Computed values

Pd3Sb2S2 (I213, No. 199), neutral antisite Sb on the S sublattice (Sb_S), 28-atom host supercell, chemical potentials taken from the elemental phases; rSCAN (remark: doubtful: it includes the strain energy of another functional's geometry); formation energy E_f 0.8 eV
K4SnO4 (P-1), Na substituting for K (site 4 of 4), 1 in 16; r²SCAN+rVV10; substitution energy 0.2 eV
V5Mo (C2/m, No. 12), (010)-oriented surface, 8.5 Å thick; PBEsol; density of electronic states g(E) within roughly 0.2 eV on either side of the Fermi level 1.332 states/eV per atom
CoTeS, Se-for-S substitution (Se_S) in a sheet, 1/12 substitution; PBEsol (remark: doubtful); work function φ 4.3 eV
ScCuOS (R-3m, No. 166), (11-20)-oriented surface, 7.2 Å thick; PBEsol; electron affinity χ 3.9 eV
BaCu2S2 (Pnma), (001) surface, 15.3 Å film; PBEsol; surface energy γ 0.7 J/m²
Mn3Sb2 (R-3m); r2SCAN (remark: doubtful); Voigt–Reuss–Hill shear modulus 28.95 GPa; VRH-averaged elastic modulus E 72.05 GPa; elastic stiffness constant C11 76.90 GPa; elastic stiffness constant C12 31.34 GPa; elastic stiffness constant C13 29.88 GPa; elastic stiffness constant C33 87.59 GPa
palladium silicide (Pd2Si) (P31m, No. 157), Bi-for-Pd substitution (Bi_Pd) (4-fold site), 1/18 substitution; PBEsol; density of electronic states g(E) within roughly 0.4 eV on either side of the Fermi level 0.261 states/eV per atom
In2PSb (Cm, No. 8), (010)-oriented surface, 4.4 Å thick; HISS+SOC; ionization potential 5.6 eV
Hf2Co6B, film with its surfaces parallel to the (111) planes, slab thickness of about 9 Å, surface indexed in the ordered cell; r2SCAN; density of electronic states g(E) within roughly 0.2 eV on either side of the Fermi level 0.587 states/eV per atom; spin polarisation of the electronic states near the Fermi level -59.29 %; largest local spin magnetic moment μ_spin 1.284 μ_B
BaAgBiS3 (P21/m, No. 11), (010)-oriented surface, 8.2 Å thick; PBEsol; surface energy γ 0.5 J/m²
TiMo2Ga2 (P4/mbm, No. 127), (100)-oriented surface, 16.7 Å thick; HSE06; work function φ 4.2 eV